First-principles data

HfZrTiSe6 (space group Cm), +2% uniaxial strain along [100], other dimensions held
functional: HSE06+D3
computed minimum direct energy gap: 0.968 eV
strain energy: 3.375 meV atom⁻¹
longitudinal stress in uniaxial tension (+) or compression (−): 2.299 GPa

CdBeSe2 (space group No. 122)
functional: DD-RSH-CAM
computed minimum direct energy gap: 3.105 eV

Bi7PS12 (space group No. 6)
functional: HSE06+D3
computed minimum direct energy gap: 1.417 eV

GeSb2Te4, sheet, +2% uniaxial strain along a shortest lattice vector, other dimensions held
functional: DFT (LDA)
computed minimum direct energy gap: 0.444 eV

ordered BCl1.5I1.5 (space group No. 174), pressurized to 1.5 GPa
functional: mBEEF
computed minimum direct energy gap: 3.124 eV

CaOF (space group No. 12), (001) biaxial strain, ε = +2.4%
functional: DFT (r2SCAN)
computed minimum direct energy gap: 4.602 eV

Li2Na2Rb3CsTe4 (space group No. 42)
functional: B3LYP
computed minimum direct energy gap: 3.385 eV

Cd5HgS3Te3 (space group Cm), +0.8% biaxial strain in the (001) plane
functional: hybrid DFT (HSE06)
computed minimum direct energy gap: 1.129 eV
strain energy: 1.064 meV atom⁻¹
direction-averaged in-plane stress σip (positive for tension): 0.519 GPa